CuMo6Te6 (C2, monoclinic); r2SCAN+rVV10; electric field gradient (EFG) V_zz at copper nuclei -1.27 ×10²¹ V/m²; copper electric field gradient (EFG) asymmetry parameter 0.97; magnitude of the Cu quadrupole coupling constant 6.77 MHz; highest NQR transition frequency for Cu 3.88 MHz